Computed values

Task: estimate the r2SCANh result for gallium nitride (GaN).
Answer: calculated electronic band gap 3.0 eV
Measurements on it find a band gap of 3.4 eV (wurtzite, at Γ).

Q: What does rSCAN give for beryllium mercury sulfide (BeHg3S4) in P-43m?
A: The average volume per atom is 23 Å³ per atom.

Q: What does r2SCAN give for HfRh6Ga in P4/mmm?
A: The average volume per atom is 14 Å³ per atom.

Q: What does r2SCAN give for MgCd4Se2Te3 in R3m (at 2 GPa)?
A: The calculated lowest direct bandgap is 0.896 eV.

Q: What does WC give for potassium cadmium fluoride (K2CdF6) in Fm-3m?
A: The average volume per atom is 16 Å³ per atom.

Task: estimate the r2SCAN+SOC result for titanium carbide (Ti4C3) in C2/m.
Answer: DOS within ~0.2 eV of EF 0.387 states/eV per atom

Q: What does optB88-vdW give for Cu2ZnPbS2Se2 in Fmm2?
A: The B0 is 55 GPa.

Task: estimate the PBEsol result for TiCo2ZnGe2 in P-3m1 (on the lattice of ScCo2ZnGe2).
Answer: c-axis resistivity–mean free path product 12.15 10⁻¹⁶ Ω m²

Q: What does optB88-vdW give for SnZrSi2O7 in C2?
A: The calculated lowest direct bandgap is 3.191 eV.

Q: What does PBEsol give for barium strontium telluride (BaSrTe2) in R-3m?
A: The lowest zone-centre optic mode frequency (negative when imaginary) is 80.00 cm⁻¹, the average ε∞ is 6.272, the mean long-wavelength refractive index is 2.504 and the birefringence Δn (ne − no) is 0.007.

Q: What does LDA give for CdSnGeO2Br2 in Cm?
A: The average volume per atom is 20 Å³ per atom.

Task: estimate the LAK result for Ba2CrVSO5 in I4mm (in the Ba2CrNbSO5 lattice).
Answer: largest on-site spin moment 2.871 Bohr magnetons

Q: What does HSE06 give for HfGaZn in Imma?
A: The average volume per atom is 17 Å³ per atom.

Q: What does HSE06 give for Mg2Cd3S3Te2 in R3m (+1.6% uniaxial strain along [11-20], other dimensions held) (remark: without LO-TO splitting)?
A: The ω_max(Γ) is 363 cm⁻¹.

Q: What does r2SCAN-L give for cobalt tin silicide (Co2Sn2Si) in P-3m1?
A: The average volume per atom is 18 Å³ per atom.

Task: estimate the r2SCAN result for francium lithium mercury sulfide (FrLiHgS2) in I-4m2.
Answer: ε(0) 13

Q: What does HSE06 give for TiPt6Pd in P4/mmm (+2% biaxial strain in the (001) plane, other dimensions held)?
A: The calculated electronic band gap is 0.0 eV.

Q: What does HSE06 give for Nb2C in P-3m1 (+2.4% biaxial strain in the (10-10) plane) (remark: without LO-TO splitting)?
A: The ω_max(Γ) is 654 cm⁻¹.

Task: estimate the r2SCAN result for CeAg2Ga in Fm-3m.
Answer: B0 74 GPa

Q: What does rVV10 give for Zr4P2Se3S in Pm (-0.75% strain applied along the [100] axis) (remark: doubtful)?
A: The DOS within ~0.2 eV of EF is 0.371 states/eV per atom.

Q: What does HSE06 give for NiCu2In4 in R-3m?
A: The average volume per atom is 20 Å³ per atom.

Task: estimate the MS0 result for the Ir-Cu-Sn compound Ir2CuSn in Fm-3m.
Answer: average volume per atom 14 Å³ per atom

Task: estimate the BLYP result for the Ir-Cu-In compound IrCuIn4 in P4/mmm.
Answer: calculated electronic band gap 0.0 eV

Q: What does r2SCAN give for manganese rhenium gallium silicide (MnRe3Ga4Si4) in I4mm (-1.5% strain applied along the [110] axis)?
A: The mean transverse normal strain is 0.372 %.